DFT results

- yttrium aluminum oxide Y3AlO6 (P2_1/c): r2SCAN incompressibility 177 GPa